hydrogenated amorphous silicon carbide (a-SiC:H, 42 at.% H, Si40C44H60 cell), reaction Si-C + H2O → Si-OH + H-C of one molecule with one Si-C bond, for one 1.9 Å bond chosen for a low-energy transition state, attacked Si bonded to 4 C, leaving C bonded to 4 Si at 86°, 121° and 122° to that bond by rev-vdW-DF2 on r2SCAN+rVV10 geometries (remark: the same calculation in r2SCAN+rVV10 missed its lab check on reaction energies; the glass is a bond-switching model) -> product-state energy with the free molecule plus empty glass as the zero of energy (negative = more stable) 0.86 eV
reaction Al(CH3CH(CH2)CH3)* + H* → Al* + CH3CH(CH3)CH3* on Al-terminated γ-TiAl(110) by rev-vdW-DF2 (remark: this method puts whole depositions too far uphill) -> reaction energy with each species adsorbed separately 0.87 eV
dissociation of adsorbed RuO(Me-amd) into adsorbed RuO and adsorbed Me-amd on Ru(0001), Me-amd: N,N'-dimethylacetamidinate by RPBE//rev-vdW-DF2 (remark: this method puts whole depositions too far uphill) -> reaction energy with each species adsorbed separately -0.38 eV
the reaction Al(C2H5)I* → Al(C2H5)* + I* on Al/Sc-terminated Al3Sc(111) by rev-vdW-DF2 (remark: this method puts whole depositions too far uphill) -> reaction energy with each species adsorbed separately -0.12 eV
clean TiN (100) facet, reaction MoF6 → MoF5* + F* at a full inhibitor layer of pyridine (bound by pyridine → C5H4N* + ½ H2; 4.5 per nm²), slab cell with a surface area of 1.78 nm² by optB88-vdW//r2SCAN+rVV10 (remark: not checked against measurements) -> E(adsorbed products) − E(separated reactants) -2.06 eV
the reaction C2H4* → CH2CH* + H* on Cu(111) by optB88-vdW//rev-vdW-DF2 (remark: not checked against measurements) -> reaction energy with each species adsorbed separately 0.75 eV
the reaction CH3CH2C(O)CCHCCHCH* → CH3CH2C(O)CCHC* + C2H2* on Mo(110) by optB88-vdW//rev-vdW-DF2 (remark: not checked against measurements) -> reaction energy with each species adsorbed separately -0.58 eV
H2O(ads) → OH(ads) + H(ads) on NiSi(010) (Ni/Si termination, b < a < c) by r2SCAN+rVV10//rev-vdW-DF2 (remark: not checked against measurements) -> reaction energy with each species adsorbed separately -1.22 eV
reaction NH3* + I* → NH2* + HI* on Ni-terminated δ-Ni2Si(100) (axes b < a < c) by rev-vdW-DF2 (remark: not checked against measurements) -> reaction energy with each species adsorbed separately 1.66 eV
reaction CH2OH* → CH2* + OH* on Ru/Si-terminated CsCl-type RuSi(110) by RPBE//rev-vdW-DF2 (remark: not checked against measurements) -> reaction energy with each species adsorbed separately -0.42 eV
surface reaction RuH2(PF3)2(ad) → RuH2(PF3)(ad) + PF3(ad) on Al-terminated RuAl(100) after deposition of 7.4 Al atoms/nm², lateral cell area: 1.07 nm² by rev-vdW-DF2 (remark: this method puts whole depositions too far uphill) -> reaction energy with each species adsorbed separately 0.21 eV
amorphous HfO2 surface bearing 6.7 OH groups per nm², reaction Hf(NEtMe)4 → HfC12H32N4(H)* (in which the surface's O-H bond parts, with what it took from the surface in brackets; Hf(NEtMe)4 = tetrakis(ethylmethylamido)hafnium) at a full inhibitor layer of bis(dimethylamino)dimethylsilane (bound by SiMe2(NMe2)2 + H* → SiC4H12N* + C2H7N; 1.7 per nm²), slab cell with a surface area of 1.19 nm² by HSE06-D3(BJ)//r2SCAN+rVV10 (remark: not checked against measurements; a product has no bond to the surface, and might desorb; one patch of a glass that a learned potential made) -> E(adsorbed products) − E(separated reactants) -0.77 eV
reaction Mo(CH3NCH2)(N(CH3)2)3* → Mo(N(CH3)2)3* + CH3NCH2* on Si-terminated Mo3Si(110) by rev-vdW-DF2 (remark: this method puts whole depositions too far uphill) -> reaction energy with each species adsorbed separately -1.02 eV
W native oxide, modeled as a-WO3 with 4.1 OH/nm², reaction OH* + EtOH → OEt* + H2O (EtOH = ethanol), slab cell with a surface area of 1.46 nm² by r2SCAN+rVV10 (remark: not checked against measurements; one patch of a glass that a learned potential made; the gaseous product is hardly bound there) -> E(adsorbed products) − E(separated reactants) -0.07 eV
uncovered Ir(111) surface, etch step O3(g) → O (on 1 Ir) + O2 (on 2 Ir) (O3 breaking its O-O bond), A = 1.02 nm² per surface cell by r2SCAN+rVV10 (remark: not checked against measurements; its electronic state is in doubt) -> reaction energy referenced to the separated reactants -3.96 eV
reaction CHCHCHCO* + O* → CCHCHCO* + OH* on the Rh(111) surface by r2SCAN+rVV10//rev-vdW-DF2 (remark: not checked against measurements; the slab's lower magnetic state isn't used) -> reaction energy with each species adsorbed separately -0.07 eV
cleavage of hydrogen from surface-bound C2H5, with CH3CH and H both staying adsorbed, on Al3Ta(110) terminated by aluminum by r2SCAN+rVV10//rev-vdW-DF2 (remark: not checked against measurements) -> reaction energy with each species adsorbed separately 0.66 eV
otherwise H-covered silicon(001)-2×1, strained by +1.5% in-plane, reaction Cl* + H* → HCl(g) (recombinative desorption) with one atom from each of two neighbouring top atoms that aren't dimerised (SiH-Cl and SiH-H), lateral cell area of 2.44 nm² by rev-vdW-DF2//r2SCAN+rVV10 (remark: not checked against measurements) -> energy change of reaction, final state = separated products 0.92 eV, energy of reaction to the adsorbed products (desorption not included) 0.78 eV, desorption energy E_des (gaseous product) 0.14 eV
conversion of adsorbed MoO2(NH2)Br2 to adsorbed MoO2(HBr)(NH)Br on Mo/N-terminated β-Mo2N(001) by rev-vdW-DF2 (remark: this method puts whole depositions too far uphill) -> reaction energy with each species adsorbed separately 1.57 eV
H-terminated Ge(110), reaction SiH2(g) + H* → SiH3* (insertion in a surface bond) at a surface Ge atom, lateral cell area of 1.36 nm² by RPBE//r2SCAN+rVV10 (remark: not checked against measurements; a structure isn't fully relaxed) -> energy of reaction, from isolated reactants to product -2.44 eV
amorphous SiO2 surface bearing 4.1 OH groups per nm², reaction O-[C3H9Si]* + HfI4 → O-HfI3* + [C3H9Si]I at a full inhibitor layer of (dimethylamino)trimethylsilane (bound by SiMe3(NMe2) + H* → SiC3H9* + C2H7N; 2.8 per nm²), less one molecule per cell,, slab cell with a surface area of 1.45 nm² by r2SCAN+rVV10 (remark: not checked against measurements; one patch of a glass that a learned potential made; the slab has a lower form) -> E(adsorbed products) − E(separated reactants) -0.29 eV, E(separated products) − E(separated reactants) -0.40 eV
CHCHCH* → C2H2* + CH* on Si-terminated tetragonal MoSi2(112) by optB88-vdW//rev-vdW-DF2 (remark: not checked against measurements; the surface itself rearranges) -> reaction energy with each species adsorbed separately -0.18 eV
decomposition of surface-bound Ni(PF3) to Ni* and PF3* on Si-terminated NiSi2 (111) by optB88-vdW//rev-vdW-DF2 (remark: this method puts whole depositions too far uphill) -> reaction energy with each species adsorbed separately 1.00 eV
amorphous Ta2O5 surface bearing 4.7 OH groups per nm², reaction O-H* + Hf(OtBu)4 → O-Hf(OtBu)3* + tBuOH (Hf(OtBu)4 = tetrakis(tert-butoxo)hafnium), slab cell with a surface area of 1.27 nm² by r2SCAN+rVV10 (remark: not checked against measurements; one patch of a glass that a learned potential made; the slab has a lower form) -> E(adsorbed products) − E(separated reactants) -2.33 eV, E(separated products) − E(separated reactants) -1.32 eV, desorption energy E_des of the gas-phase product 1.01 eV